First-principles data

| Compound | Space group | System | Theory | Work function [eV] |
|---|---|---|---|---|
| Eu8In3(010) slab | P-1, #2 | terminated by a half-occupied layer of Eu over In | r2SCAN | 2.9 |
| Fe9Co7 | Pm-3m | (111) surface, ending in 3 Fe (out of 4 Fe) over 4 Co | r2SCAN | 4.2 |
| Zr5Ni4Al(201) slab | P4/m, #83 | terminated by 2 Ni over Zr | r2SCAN | 3.8 |
| C15 HfW2(110) slab | Fd-3m, #227 | terminated by W over HfW | r2SCAN | 3.6 |